Simulation summary

[PET-OMat-S (machine-learned potential)] WTaTe4, free-standing 2D crystal, in-plane strain: -1.5%, biaxial: strain energy Es = 4.368 meV atom⁻¹, mean in-plane 2D stress (positive = tensile) = -1.317 N/m
[rSCAN] Ti2CS in P63/mmc (remark: doubtful: it includes the strain energy of another functional's geometry): formation enthalpy = -1.47 eV per atom